{"compound": "AlScO3", "space_group": "R3c, #161", "method": "PBE", "hole mass (harmonic mean over directions) [m_e]": 1.144}
{"compound": "ScMn2BiO6", "space_group": "R3, #146", "system": "-2.4% (0001) biaxial strain, out-of-plane dimension fixed", "method": "LDA", "net magnetic moment [μB per atom]": 0.8}
{"compound": "PdMgF4", "space_group": "Cmmm, #65", "method": "MACE-MPA-0 (machine-learned potential)", "remark": "without LO-TO splitting", "highest zone-center phonon frequency [cm⁻¹]": 483}
{"compound": "Y3AlO6", "space_group": "R3", "method": "SevenNet-0 (machine-learned potential)", "lowest optical phonon at the zone centre (negative if imaginary) [cm⁻¹]": 151.7}
{"compound": "HfSi2O6", "space_group": "C222, #21", "system": "(100) in-plane biaxial strain of -1.6%", "method": "WC", "volume [Å³ per atom]": 17}
{"compound": "SnPb2O6", "space_group": "C2/m", "method": "mBJ", "mean electron effective mass [electron masses]": 0.20}
{"compound": "Al5GaP3As3", "space_group": "P3m1, #156", "system": "(0001) in-plane biaxial strain of -2%", "method": "r2SCAN", "mean electron effective mass [electron masses]": 0.32}
{"compound": "HfZrTi2O8", "space_group": "C222", "method": "PBEsol", "volume [Å³ per atom]": 13}